O vacancy near the nitrided SiO2/4H-SiC interface (polar faces), 0.9 Å into the amorphous SiO2 from interface 1, the Si face, (0001), of 4H-SiC against nitrided SiO2, at a site bonded to 2 Si
functional: HISS
remark: one site in one model; a metastable level in HSE06; the same calculation in HSE06 missed its lab check
(+2/+1) charge transition level above the VBM of 4H-SiC: 0.80 eV
(+1/0) charge transition level above the VBM of 4H-SiC: 0.34 eV